First-principles data

[Boltzmann equation in r2SCAN+U] SrWO4 [P21/c], temperature: 300: lattice thermal conductivity along the least conductive direction at 300 K (BTE, r2SCAN+U) = 0.90 W/mK, κL,max/κL,min at 300 K from the r²SCAN+U phonon BTE = 1.50, average frequency-normalised phonon broadening at 300 K at the r2SCAN+U level = 3.8 %, relative coherence contribution to the lattice thermal conductivity at 300 K (r2SCAN+U) = 43 %
[Boltzmann equation in r2SCAN+U] Mg3VO4 [Pm-3m], temperature: 300 (remark: without scattering by spins): lattice thermal conductivity along the least conductive direction at 300 K (BTE, r2SCAN+U) = 44.63 W/mK, κL,max/κL,min at 300 K from the r²SCAN+U phonon BTE = 1.00